Simulation summary

RPBE predicts that Co substituting for Al at the Σ5 (310)[001] symmetric tilt grain boundary in CsCl-type RuAl (1.18 solute atoms per nm²) (remark: not checked against measurements) has a segregation energy from the same sort of site in bulk RuAl (negative if bound) (most stable site) of -0.44 eV.